CrNb8 (I4/mmm) was studied in HSE12s, where its calculated energy band gap equals 0.0 eV.
Within r2SCAN+SOC, CdFr4P2 (R-3m) is found to have a calculated energy band gap of 0.6 eV.
Within BEEF-vdW, AuPd3Y2 (P4mm) is found to have a calculated energy band gap of 0.0 eV.
Within WC, C2La2Zn (I4/mmm) is found to have a density of states within about 0.2 eV of the Fermi energy of 0.317 states/eV per atom.